compound & symmetry & case & functional & remark & smallest eigenvalue of the on-site force-constant matrix of Hf [eV/Å²] & on-site force constant of Hf along the intermediate principal axis [eV/Å²] & Hf self-force constant along the stiffest principal axis [eV/Å²] \\
\hline
zinc-blende GeSi & F-43m & Hf on Ge's site, ordered model, neutral, Hf relaxed off the site & HSE06 & from a small supercell, whose images affect the defect strongly & 5.0 & 17.5 & 17.5 \\
α-BeO & - & hafnium atom occupying a beryllium lattice site, in the q = +2 charge state & r2SCAN & rough, as an atom is too loosely held to be harmonic & 33.2 & 44.3 & 44.3 \\
bixbyite In$_{2}$O$_{3}$ & - & hafnium atom occupying an indium lattice site, In(C2) site, q = +1 & PBEsol & - & 21.6 & 22.3 & 22.9 \\